When Hf3TiCN3 [Immm] is calculated with r²SCAN, the crystallographic density Dx is 11.65 g/cm3, the average distance from each atom to its closest neighbor is 2.230 Å, the unit-cell parameter a is 4.467 Å, the cell length b is 4.505 Å, the unit-cell edge length c is 9.030 Å and the average nearest-neighbor distance at the 6-coordinate Ti site is 2.249 Å.
We ran WC on Cs2CaCl2I2 [I4/mmm] (remark: doubtful) and found that its reciprocal of the direction-averaged inverse hole effective mass is 1.228 mₑ.
We ran PET-OMat-S (machine-learned potential) on MgZrIrIn [#216] and found that its atomic volume is 18 Å^3/atom.
When La4NiGa3 [#25] is calculated with r²SCAN, the atomic volume is 26 Å^3/atom.
We ran HSE on Nb2FePtSn2 [I-42d] (+3% biaxial strain in the (100) plane, other dimensions held) and found that its calculated Eg is 1.0 eV.
When LaHBrI [#186] is calculated with PET-MAD-S 1.6+D3(BJ) (machine-learned potential) (remark: without LO-TO splitting), the highest phonon wavenumber at q = 0 (without LO–TO splitting) is 881 cm^-1.
When KRb3Sr4As4 [I4mm] is calculated with GGA-PBEsol, the reciprocal of the direction-averaged inverse hole effective mass is 0.776 mₑ, the G_VRH is 5.21 GPa, the aggregate Young's modulus Y (VRH) is 14.31 GPa, the elastic stiffness c11 is 33.36 GPa, the elastic stiffness c12 is 6.11 GPa and the elastic stiffness c13 is 14.87 GPa.
We ran SG4 on Nb6TaZn [#139] and found that its average DOS within approximately ±0.2 eV of the Fermi level is 1.202 states/eV per atom.
We ran MACE-MPA-0 (machine-learned potential) on NiAs-type BaO [#194] (-3% biaxial strain in the (11-20) plane, other dimensions held) and found that its lowest Γ-point phonon frequency excluding acoustic modes (imaginary reported as negative) is 85.92 cm^-1.
When ordered Sn0.5Ge2.5N4 [#216] (-1.6% biaxial strain in the (001) plane) is calculated with r²SCAN (remark: without LO-TO splitting), the highest phonon wavenumber at q = 0 (without LO–TO splitting) is 932 cm^-1.
We ran optB86b-vdW on Ga3B2As5 [R3m] (remark: doubtful: the gap is so narrow that the bands may be crossed or inverted) and found that its calculated minimum direct band gap is 0.092 eV.
When Cs2SF4Cl2 [#87] is calculated with GGA-PBEsol, the lowest Γ-point phonon frequency excluding acoustic modes (imaginary reported as negative) is 11.61 cm^-1, the relative permittivity εr (electronic contribution, averaged over directions) is 2.527, the mean long-wavelength refractive index is 1.589 and the optical anisotropy Δn (ne − no) is 0.192.
We ran GGA-PBEsol on Ag2Pb2BrCl5 [#8] and found that its crystallographic density Dx is 4.591 g/cm3, its average distance from each atom to its closest neighbor is 2.660 Å, its unit-cell parameter a is 11.21 Å, its cell length b is 8.638 Å, its unit-cell edge length c is 7.165 Å and its conventional unit cell angle β is 112.4 °.
When AcZn2PN4 [#121] is calculated with PET-OMat-S (machine-learned potential), the formation energy per atom is -0.7 eV/atom.
We ran r2SCAN+rVV10 on Sr2NiCuSb2 [#187] (-1.2% biaxial strain in the (0001) plane) and found that its atomic volume is 25 Å^3/atom.
When Ca2CdSeO6 [#146] (on the lattice of Ca2CdTeO6) is calculated with r2SCAN+D3(BJ)-ATM, the static dielectric constant ε0 is 17.
We ran SevenNet-l3i5 (machine-learned potential) on ZnRuGa [Pmmm] and found that its lowest Γ-point phonon frequency excluding acoustic modes (imaginary reported as negative) is 91.48 cm^-1.
When AlTlSb2 [I-42d] (on the lattice of AlTlBi2) is calculated with GGA-PBEsol (remark: without LO-TO splitting), the highest phonon wavenumber at q = 0 (without LO–TO splitting) is 264 cm^-1.
We ran optB88-vdW on Zr2Rh2BiSb [#115] and found that its mixing energy relative to ZrRhSb and ZrRhBi in the F-43m structure is 2.321 meV atom⁻¹.
We ran HSE on V4CrFe [#123] (+1% biaxial strain in the (001) plane) (remark: without LO-TO splitting) and found that its highest phonon wavenumber at q = 0 (without LO–TO splitting) is 369 cm^-1.
When PdRu7Si4 [#121] is calculated with r²SCAN, the lowest Γ-point phonon frequency excluding acoustic modes (imaginary reported as negative) is 118.9 cm^-1.
When TiAgZn2 [#225] (on the lattice of ZrAgZn2) is calculated with r²SCAN, the average DOS within approximately ±0.2 eV of the Fermi level is 0.637 states/eV per atom and the average vF is 3.372 10⁵ m/s.
When Ba2SrAs2 [#164] (-1.5% biaxial strain in the (0001) plane) is calculated with LDA (remark: without LO-TO splitting), the highest phonon wavenumber at q = 0 (without LO–TO splitting) is 157 cm^-1.
We ran r2SCAN+rVV10 on NiAs-type TiAs (at 6 GPa) and found that its atomic volume is 17 Å^3/atom.